Calculated properties

GaInNAs (R3m, no. 160), at 3 GPa by optB88-vdW -> mean density of states in a window of roughly ±0.2 eV centred on E<sub>F</sub> 0.241 states/eV per atom